Computed values

AgCd2AlSe4 (Cm); r2SCAN; average of the 4 shortest interatomic distances from the Al site: 2.451 Å
AgBC4N4 (P-43m), -1.6% biaxial strain in the (001) plane; HSE06; computed lowest direct band-gap energy E_dir: 6.123 eV; median optical excitation energy: 10.42 eV; ΔE vs. the undeformed cell: 0.476 meV atom⁻¹; mean in-plane normal stress in the tension-positive convention: -0.188 GPa
CaZnCdSeO6 (R3); r2SCAN (remark: doubtful: the cells may differ in a second way, such as a distortion that only some of them made, so their differences needn't come from the stated change); threshold energy for strong absorption (10 per micrometer): 3.695 eV
TiTa4Re5 (P4/mmm); LAK (remark: doubtful: it includes the strain energy of another functional's geometry); E_f: -0.56 eV atom⁻¹
RuFeCoGa (F-43m); MACE-MPA-0 (machine-learned potential); G_Hill: 89.24 GPa; E_Hill: 234.3 GPa; elastic modulus C11: 279.8 GPa; elastic modulus C12: 173.1 GPa; elastic modulus C44: 126.0 GPa; Poisson's ratio νH in the Hill approximation: 0.313
SbGa3Se4Te2 (Cm), +0.8% [100] uniaxial strain; PBEsol; cell volume per atom: 28.4 A^3/atom
In2SnSTe2 (P3m1); PET-MAD-S 1.6 (machine-learned potential); G_Hill: 16.24 GPa; E_Hill: 41.56 GPa; elastic modulus C11: 64.25 GPa; elastic modulus C12: 30.79 GPa; elastic modulus C13: 21.71 GPa; elastic modulus C33: 31.21 GPa
Ti2MnIn (P4/mmm); MACE-MPA-0 (machine-learned potential) (remark: doubtful: it relaxed to a cell whose proportions differ from the given one's by over 8%); incompressibility: 102 GPa
Pd3Ag2 (P4/mmm), (001) plane strained biaxially by +2%; HSEsol; cell volume per atom: 15.5 A^3/atom
In2TiF6 (P-3m1); HSE06; E_f: -2.77 eV atom⁻¹
MgLi2SnS4 (I-42m); r2SCAN; G_Hill: 17.98 GPa; E_Hill: 47.15 GPa; elastic modulus C11: 58.49 GPa; elastic modulus C12: 41.20 GPa; elastic modulus C13: 32.08 GPa
CuAuInAlTe4 (I-4), (110) plane strained biaxially by +1.6%; PET-OMAD-S (machine-learned potential); ΔE vs. the undeformed cell: 3.984 meV atom⁻¹; mean in-plane normal stress in the tension-positive convention: 1.341 GPa